Formula  System  Functional  Si-N distance (bond to the leaving group) [Å]
first intermediate in the aqueous cleavage of the Si-N bond of Si(NH2)(OH)2-NH2 (a cluster model of silicon nitride) by HO2⁻ (keeping its O-O bond)  3 further explicit waters, etchant at 1 mol/L, associative path; at this point: adduct  B3LYP-D4/C-PCM  1.762